First-principles data

r2SCAN predicts that a Zn atom (bonded to 3 O; 3.03 Å from the defect) at an O vacancy holding two H (charge +2; as one H on metal and a hydroxyl; the missing O was bonded to 2 Ga and 1 Zn; nearest metals Ga at 1.8 Å, Ga at 1.9 Å, Zn at 2.6 Å, Zn at 3.2 Å and Ga at 3.4 Å) in amorphous indium gallium zinc oxide with an atomic ratio of In:Ga:Zn = 1:3:6 (remark: not checked against measurements; a learned potential made the glass; without the cell's charged background, about 0.2 eV higher per unit of positive charge; with the core hole its sign may differ) has an initial-state Zn 1s binding-energy shift (relative to its element's mean in the defect-free film) of 0.57 eV and an initial-state Zn 1s binding-energy shift (relative to the same atom without the defect) of 0.07 eV.